First-principles data

p(2×2)-reconstructed clean Si(100) with buckled dimers, one impact of a neutral 50 eV Ar atom, incident at 75° from the normal, on a line that passes 1.56 Å from Si at the top and 1.55 Å from Si 0.7 Å below the top, slab at 0 K by r²SCAN+rVV10 on r²SCAN geometries (remark: not checked against measurements; one trajectory, not a mean; too near zero to tell its sign) -> E_final − E_initial (relaxed slab + outgoing species at rest vs. untouched slab + free projectile) -0.05 eV
polar orthorhombic ZrO2 (space group 29) with a cation-site Ge fraction of 6.25%, σ = 0, Zr30Ge2O64 SQS (one configuration), homogeneous P reversal through Pbcm, O anions traversing the metal planes by DFT (LDA) (remark: the same calculation in r2SCAN+rVV10 missed its lab check; real films switch at far lower fields) -> E_c (intrinsic, max. path slope, forward) 16.4 MV/cm, intrinsic coercive field from the maximum slope of the switching path, backward 16.5 MV/cm
titanium disilicide (TiSi2) (space group No. 63), 0.2 at.% Ti-rich by r²SCAN + dilute-defect thermodynamics (remark: this method missed its lab check on diffusion in compounds; a lower path may exist) -> apparent activation energy for a-axis diffusion by the Ti vacancy mechanism at 300 °C, vacancy formation plus migration 6.80 eV, Q_2V,eff (∥ a, 300 °C), E_f,2V + E_m,2V 5.02 eV, effective activation energy for Ti interstitial-mediated diffusion along the a axis at 300 °C (formation + migration) 5.54 eV
amorphous Ga-Zn oxide (Ga:Zn = 5:1), Ga atom (bonded to 4 O; 3.34 Å from the defect) at an O vacancy (charge +2; the missing O was bonded to 2 Ga and 2 Zn; nearest metals Ga at 2.2 Å, Ga at 2.4 Å, Zn at 2.5 Å, Zn at 2.7 Å and Ga at 3.0 Å) by DFT (r2SCAN) (remark: not checked against measurements; a learned potential made the glass; includes a lasting rearrangement of the glass; without the cell's charged background, about 0.2 eV higher per unit of positive charge; with the core hole its sign may differ) -> initial-state Ga 1s binding energy relative to the average for gallium in the defect-free film 0.64 eV, Ga 1s binding energy shift without final-state effects, relative to the same atom in the absence of the defect 0.33 eV
gas-phase dissociative electron attachment e⁻ + Ga(CH2SiMe3)Cl2 → GaCl2 + CH2SiMe3⁻ by r²SCAN-D4//ωB97X-D3(BJ) (remark: not checked against measurements) -> 0 K thermochemical threshold energy 2.37 eV
gas-phase dissociation Ti(CH2SiMe3)Cl3⁻ → TiCl3⁻ + CH2SiMe3 by ωB97M-V//ωB97X-D3(BJ) (remark: not checked against measurements) -> D(0 K) 2.61 eV
porous organosilicate glass (SiCOH) with two methyl groups to three Si (modelled as Si27C18O45H54), reaction Si-CH3 + NH3 → Si-NH2 + CH4 of one molecule with one Si-CH3 bond, at one 1.83 Å bond picked as typical, with the attacked Si bonded to 3 O and 1 C, and the leaving C to 3 H and 1 Si at angles of 110°, 110° and 112° to the bond by rev-vdW-DF2 on r²SCAN+rVV10 geometries (remark: barely checked against measurements; the glass is a bond-switching model; probably about 0.2 eV too low, to judge by coupled cluster on molecules) -> relative TS energy ΔE_TS (w.r.t. the gas-phase reactant and guest-free glass) 1.97 eV, energy barrier relative to the most stable pre-reaction complex at the bond 2.28 eV
gas-phase reaction IrCp(CO)(OH2) → IrCp(CO) + H2O by a collision-limit estimate on PBE0-D3(BJ) (remark: not checked against measurements; a ground state's spin is unsure) -> upper-bound log10 k(p→∞) at 200 °C, with k in s⁻¹ 9.7, upper-bound log10 k(p→∞) at 300 °C, with k in s⁻¹ 11.0, upper-bound log10 k(p→∞) at 400 °C, with k in s⁻¹ 12.0
Si–N bond cleavage by HF at Si(NH2)2-NH in the Si(NH2)2NH(SiH2NH) ring (silicon nitride cluster model) in aqueous solution, 3 extra explicit H2O, [etchant] = 1 M, associative pathway by DLPNO-CCSD(T)/CBS//B3LYP-D4 plus ωB97M-V/SMD solvation (remark: this method missed its lab check) -> ΔG of the product complex vs. separated reactants (25 °C) -143.8 kJ mol⁻¹
Ni_5/ZrN(100) (clean surface), adsorption only, no surface reaction by r²SCAN+rVV10 (remark: this method missed its lab check; the flat form isn't level) -> energy of the heaped or upright form less the flat-lying form -0.66 eV
Ag_6/InP(110) (clean surface), adsorption only, no surface reaction by HSE06+D3(BJ)//r²SCAN+rVV10 (remark: the same calculation in r2SCAN+rVV10 missed its lab check; a larger cell may hold a lower, longer shape) -> energy of the heaped or upright form less the flat-lying form 0.01 eV
the gas-phase dissociative electron attachment e⁻ + nHexNH2 → CH3CH2CH2CH2CH2CHNH2 + H⁻, parent molecule: hexylamine by CCSD(T)//ωB97X-D3(BJ) (remark: not checked against measurements) -> 0 K thermochemical threshold energy 3.20 eV
Ir monomer at an A step (square microfacet) on Rh(111) by transition-state theory on r²SCAN+rVV10 with PBEsol's prefactor (remark: this method missed its lab check on barriers; the adatom is metastable, as it's lower once it enters or rearranges the surface; the slab's magnetism may be an artefact) -> interlayer mass-transport rate per path, hopping mechanism, downward, at 25 °C 8.5 s⁻¹, interlayer mass-transport rate per path, hopping mechanism, downward, at 100 °C 1600 s⁻¹, interlayer mass-transport rate per path, hopping mechanism, downward, at 250 °C 640000 s⁻¹, interlayer mass-transport rate per path, hopping mechanism, downward, at 400 °C 1.8e+07 s⁻¹
gaseous Co(SiH3)(CO)2⁺, doublet, rearranged, cation of: dicarbonyl(silyl)cobalt by ωB97X-D3(BJ) -> d(Co–Si) 2.162 angstrom, minimum interatomic separation between Co and C 1.847 angstrom
cobalt (Co) (space group No. 194), cleavage through a sheet of interstitial C in the (0001) plane, 4.78 C atoms/nm² (1 per 4 primitive surface cells), charge-neutral supercell, cleaved between atomic layers 1.98 Å apart by DFT (PBEsol) -> decohesion energy without relaxation at a separation of 0.25 Å beyond the equilibrium interplanar spacing 0.492 J/m^2, decohesion energy without relaxation at a separation of 0.45 Å beyond the equilibrium interplanar spacing 1.266 J/m^2, decohesion energy without relaxation at a separation of 0.53 Å beyond the equilibrium interplanar spacing 1.607 J/m^2, decohesion energy without relaxation at a separation of 0.65 Å beyond the equilibrium interplanar spacing 2.118 J/m^2, decohesion energy without relaxation at a separation of 0.9 Å beyond the equilibrium interplanar spacing 3.089 J/m^2, decohesion energy without relaxation at a separation of 1.4 Å beyond the equilibrium interplanar spacing 4.430 J/m^2
amorphous oxide of Ga and Zn in the atomic ratio 1:5, Zn atom (neighbours O at 1.87, 1.94, 2.00 and 2.07 Å; nearest metal Zn at 3.02 Å; 2.45 Å from the defect) at interstitial H (charge +1; as a hydroxyl; nearest metals Zn at 2.3 Å, Zn at 2.4 Å, Zn at 2.5 Å, Zn at 2.7 Å and Zn at 3.0 Å) by DFT (r2SCAN) (remark: such values missed their lab check; a learned potential made the glass) -> nuclear quadrupole coupling constant C_Q of ⁶⁷Zn -21.4 MHz, η (EFG) 0.82
cubic perovskite STO, niobium incorporated on the titanium sublattice (Nb_{Ti}) by DFT (r2SCAN) -> Bader charge on Nb for defect charge state q = +1 2.86 e
amorphous indium gallium zinc oxide with an atomic ratio of In:Ga:Zn = 4:2:3, Zn atom (bonded to 4 O; 2.32 Å from the defect) at interstitial H (charge -1; as a hydroxyl; nearest metals Zn at 2.3 Å, Ga at 2.5 Å, Zn at 2.6 Å, In at 2.8 Å and Zn at 2.9 Å) by LAK on r²SCAN geometries (remark: such values missed their lab check; a learned potential made the glass; it may ionize in a larger cell; metals trap two of the electrons, and in HSE06 such forms are almost never as stable as charge +1; includes a lasting rearrangement of the glass; the sign means little, as η is near 1) -> nuclear quadrupole coupling constant C_Q of ⁶⁷Zn 22.4 MHz
amorphous indium gallium zinc oxide with an atomic ratio of In:Ga:Zn = 1:4:1, O vacancy (charge +1; the missing O was bonded to 1 Ga and 2 Zn; nearest metals Zn at 1.6 Å, Ga at 2.0 Å, Zn at 2.2 Å, Ga at 3.2 Å and In at 3.6 Å) by LAK on r²SCAN geometries (remark: not checked against measurements; a learned potential made the glass; this form is never the stable one in HSE06) -> rms width of the whole ESR spectrum from In, Ga and H hyperfine coupling 34.2 mT, standard deviation of the full EPR spectrum due to In, Ga and H hyperfine splittings excluding the largest-contributing nucleus 9.1 mT, PR_spin (fraction of cell, ≈170 atoms) 0.048
Au2Ca (space group No. 74), r2SCAN-relaxed structure, a < b < c by hybrid DFT (HSE06) -> average carrier speed at the Fermi level 10.4 ×10⁵ m/s
SiF3CH3 on Si-terminated NbSi2(10-12) by r²SCAN+rVV10//rev-vdW-DF2 (remark: the same calculation in rev-vdW-DF2 missed its lab check on binding energies) -> ΔG_ads (harmonic approximation, 200 °C, 10 Pa) 0.80 eV, ΔG_ads (harmonic approximation, 300 °C, 10 Pa) 1.02 eV, ΔG_ads (harmonic approximation, 400 °C, 10 Pa) 1.23 eV
amorphous In-Ga-Zn oxide (In:Ga:Zn = 5:1:6), O atom (bonded to 2 In and 2 Zn; 3.59 Å from the defect) at interstitial H (charge +1; as a hydroxyl; nearest metals Zn at 2.4 Å, Zn at 2.6 Å, In at 2.7 Å, In at 2.9 Å and Zn at 3.0 Å) by HSE06 on r²SCAN geometries (remark: such values missed their lab check; a learned potential made the glass) -> ¹⁷O NMR quadrupolar coupling parameter C_Q -1.96 MHz
R3m-structured InGaZnO4 with 7.7×10²⁰ Hf atoms per cubic centimeter in place of 6.25% of its Ga atoms, ordered uncharged dopants in a crystal with separate gallium and zinc layers, r2SCAN-optimized lattice of the undoped material, spin-orbit effects ignored by TASK on r²SCAN geometries (remark: the same calculation in HSE06 missed its lab check) -> E_F relative to the VB edge 3.600 eV, optical band gap widening 0.931 eV, optical m* for n-type carriers 0.406 m₀, ω_p (unscreened) 1.61 eV
monoclinic HfO2 (space group P21/c), Mn on Hf's site, charge +1, spin 2, about C1 symmetry, nucleus: O with 3 Hf at 2.14 to 2.19 Å, 2.87 Å from the atom with the most spin by hybrid DFT (HSE06) (remark: the ground state is unsure) -> ¹⁷O principal hyperfine coupling constant (smallest in magnitude) 16.9 MHz, intermediate-magnitude principal value of the ¹⁷O hyperfine tensor 17.0 MHz, principal component of A(¹⁷O) with the largest absolute value -72.1 MHz, core spin-polarisation contribution to A_iso(¹⁷O) 25.1 MHz